At the PBEsol+D3 level, the neutral V(Ga) defect (site 1 of 3) in AlGa5N6 [C222] (24-atom supercell, referenced to the pure elements) (remark: doubtful: it includes the strain energy of another functional's geometry) shows an energy of formation of 7.1 eV. According to r2SCAN, the neutral V(Al) defect (site 1 of 7) in Al7As2P5 [Cm] (42-atom supercell, referenced to the pure elements) has an energy of formation of 5.4 eV.